crystal, symmetry, method, result, expt.
TlAl4As5, I-4, r2SCAN+rVV10, calculated density 4.77 g cm⁻³; energy above the convex hull of competing phases 28 meV atom⁻¹; crystal binding energy relative to isolated atoms 3.73 eV atom⁻¹, -
ThCuGa, I41md, r2SCAN meta-GGA, calculated density 9.55 g cm⁻³; energy above the convex hull of competing phases 40 meV atom⁻¹; crystal binding energy relative to isolated atoms 4.66 eV atom⁻¹; density of states at the Fermi energy 1.09 per eV per atom, -
LiAcZrO4, P4/nmm, DFT (PBEsol), calculated density 6.55 g cm⁻³, -
magnesium thioaluminate, I-4, DFT (PBE), calculated density 2.17 g cm⁻³; energy above the convex hull of competing phases 6 meV atom⁻¹; crystal binding energy relative to isolated atoms 4.14 eV atom⁻¹, -
Mn2CrCl6, Pnnm, r2SCAN meta-GGA, calculated density 3.10 g cm⁻³; energy above the convex hull of competing phases 23 meV atom⁻¹; crystal binding energy relative to isolated atoms 3.49 eV atom⁻¹, -
Ge2TeS, Cm, DFT (PBE), calculated density 5.10 g cm⁻³; crystal binding energy relative to isolated atoms 3.37 eV atom⁻¹, -
Ca2MnSbO6, P-1, r2SCAN meta-GGA, calculated density 5.01 g cm⁻³; energy above the convex hull of competing phases 3 meV atom⁻¹; crystal binding energy relative to isolated atoms 5.19 eV atom⁻¹, -
Ti2CN, Fd-3m, DFT (PBE), calculated density 5.12 g cm⁻³; energy above the convex hull of competing phases -14 meV atom⁻¹; crystal binding energy relative to isolated atoms 7.23 eV atom⁻¹; density of states at the Fermi energy 0.34 per eV per atom, -
K2NiVBr6, P21/c, r2SCAN+U, calculated density 4.03 g cm⁻³; energy above the convex hull of competing phases 58 meV atom⁻¹, -
ScHfIr6, P4/mmm, r2SCAN meta-GGA, calculated density 18.82 g cm⁻³; energy above the convex hull of competing phases 8 meV atom⁻¹; crystal binding energy relative to isolated atoms 7.39 eV atom⁻¹; density of states at the Fermi energy 1.04 per eV per atom, -
MgCoCl4, P2/m, r2SCAN+U, calculated density 2.74 g cm⁻³; energy above the convex hull of competing phases 2 meV atom⁻¹, -
Eu2MgHfO6, R3, r2SCAN meta-GGA, calculated density 7.76 g cm⁻³; crystal binding energy relative to isolated atoms 6.18 eV atom⁻¹, -
CsAg3HgTe3, Cmme, r2SCAN+rVV10, calculated density 7.21 g cm⁻³; energy above the convex hull of competing phases 46 meV atom⁻¹; crystal binding energy relative to isolated atoms 2.67 eV atom⁻¹, -
CaMgS2, R-3m, r2SCAN+rVV10, calculated density 2.66 g cm⁻³; energy above the convex hull of competing phases 27 meV atom⁻¹; crystal binding energy relative to isolated atoms 4.61 eV atom⁻¹, -
TaVH2Se4, P-6m2, r2SCAN meta-GGA, calculated density 6.76 g cm⁻³; energy above the convex hull of competing phases 42 meV atom⁻¹; crystal binding energy relative to isolated atoms 4.13 eV atom⁻¹, -
CsZnAs, Cmcm, r2SCAN+rVV10, calculated density 4.22 g cm⁻³; energy above the convex hull of competing phases 127 meV atom⁻¹; crystal binding energy relative to isolated atoms 2.29 eV atom⁻¹, -
LaCo2, I41/amd, r2SCAN meta-GGA, calculated density 7.30 g cm⁻³; energy above the convex hull of competing phases 101 meV atom⁻¹; crystal binding energy relative to isolated atoms 4.40 eV atom⁻¹; density of states at the Fermi energy 0.76 per eV per atom, -
phospham, P212121, DFT (PBE), calculated density 2.48 g cm⁻³; crystal binding energy relative to isolated atoms 4.42 eV atom⁻¹, -
Rb2BiAs, P212121, r2SCAN+rVV10, calculated density 4.76 g cm⁻³; crystal binding energy relative to isolated atoms 2.29 eV atom⁻¹, -
Mg4NiO4(OH)2, P-3m1, r2SCAN+U+rVV10, calculated density 3.73 g cm⁻³; energy above the convex hull of competing phases 24 meV atom⁻¹, -
Pb2YF7, Immm, DFT (PBE), calculated density 7.07 g cm⁻³; energy above the convex hull of competing phases 64 meV atom⁻¹; crystal binding energy relative to isolated atoms 4.83 eV atom⁻¹, -
Cr2AlB2 MAB phase, -, DFT (PBE), calculated density 5.35 g cm⁻³; energy above the convex hull of competing phases -24 meV atom⁻¹; crystal binding energy relative to isolated atoms 5.30 eV atom⁻¹; density of states at the Fermi energy 0.48 per eV per atom, -
ZrVW8, R-3m, DFT (PBE), calculated density 16.43 g cm⁻³; energy above the convex hull of competing phases 69 meV atom⁻¹; crystal binding energy relative to isolated atoms 7.88 eV atom⁻¹; density of states at the Fermi energy 0.49 per eV per atom, -
B20 CoSi, P213, DFT (PBE), calculated density 6.64 g cm⁻³; energy above the convex hull of competing phases -125 meV atom⁻¹; crystal binding energy relative to isolated atoms 5.39 eV atom⁻¹; density of states at the Fermi energy 0.17 per eV per atom, density = 6.506 g/cm³ (FeSi type)